DFT results

the study of doping limits (r2SCAN, against HSE06's band edges) predicts that Cd4O(PO4)2 (space group P21/c) has a p-type pinning energy relative to the VBM of 1.03 eV and an n-type doping limit below the conduction band minimum of -0.20 eV.
the study of doping limits (r2SCAN, against HSE06's band edges) predicts that RbBiO3 (space group R-3) has a p-type pinning energy relative to the VBM of 1.85 eV and an n-type doping limit below the conduction band minimum of -1.26 eV.
the study of doping limits (r2SCAN, against HSE06's band edges) gives Ca7Cu8MgN8 (space group I-4m2) a p-type pinning energy relative to the VBM of -0.39 eV and an n-type doping limit below the conduction band minimum of -0.31 eV.
the study of doping limits (r2SCAN, against HSE06's band edges) predicts that CuGaAlO2(PO4) (space group Cc) has a p-type pinning energy relative to the VBM of -1.09 eV and an n-type doping limit below the conduction band minimum of 1.56 eV.
the study of doping limits (r2SCAN, against HSE06's band edges) predicts that NaCuCdGeS4 (space group I-4) has a p-type pinning energy relative to the VBM of 0.71 eV, an n-type doping limit below the conduction band minimum of 0.89 eV and a doping limit (lesser of n-type and p-type) of 0.71 eV.
the study of doping limits (r2SCAN+rVV10, against HSE06's band edges) gives Cs2CdSe2 (space group Ibam) a p-type pinning energy relative to the VBM of 0.17 eV and an n-type doping limit below the conduction band minimum of 0.32 eV.
the study of doping limits (r2SCAN+rVV10, against HSE06's band edges) predicts that BaMg2Sb2 (space group P-3m1) has a p-type pinning energy relative to the VBM of -0.15 eV and an n-type doping limit below the conduction band minimum of -0.54 eV.
the study of doping limits (r2SCAN, against HSE06's band edges) gives Ca6N2Te3 (space group R-3c) a p-type pinning energy relative to the VBM of 0.41 eV and an n-type doping limit below the conduction band minimum of 0.05 eV.
the study of doping limits (r2SCAN, against HSE06's band edges) gives Sr4MgTe5 (space group I4) a p-type pinning energy relative to the VBM of 0.11 eV, an n-type doping limit below the conduction band minimum of 0.29 eV and a larger of the doping-limit offsets EC − E_lim(n) and E_lim(p) − EV of 0.29 eV.
the study of doping limits (r2SCAN, against HSE06's band edges) gives chalcopyrite-ordered InGaAs2 a p-type pinning energy relative to the VBM of -0.67 eV and an n-type doping limit below the conduction band minimum of -0.87 eV.
the study of doping limits (r2SCAN, against HSE06's band edges) gives Cu5Ga2Al3O10 (space group C2/m) a p-type pinning energy relative to the VBM of -0.75 eV and an n-type doping limit below the conduction band minimum of 1.29 eV.
the study of doping limits (r2SCAN, against HSE06's band edges) predicts that SmZnAsO (space group R-3m) has a p-type pinning energy relative to the VBM of -1.06 eV and an n-type doping limit below the conduction band minimum of 0.64 eV.
the study of doping limits (r2SCAN, against HSE06's band edges) gives K2ZnO2 (space group Ibam) a p-type pinning energy relative to the VBM of 0.09 eV and an n-type doping limit below the conduction band minimum of 0.66 eV.
the study of doping limits (r2SCAN, against HSE06's band edges) gives Ca2YAu2O4Cl (space group P-3m1) a p-type pinning energy relative to the VBM of 0.10 eV and an n-type doping limit below the conduction band minimum of 2.61 eV.
the study of doping limits (r2SCAN, against HSE06's band edges) gives CaMgSe2 (space group R-3m) a p-type pinning energy relative to the VBM of -0.26 eV and an n-type doping limit below the conduction band minimum of 0.43 eV.
the study of doping limits (r2SCAN, against HSE06's band edges) predicts that CuGaSi2O6 (space group C2/c) has a p-type pinning energy relative to the VBM of 0.09 eV and an n-type doping limit below the conduction band minimum of 2.70 eV.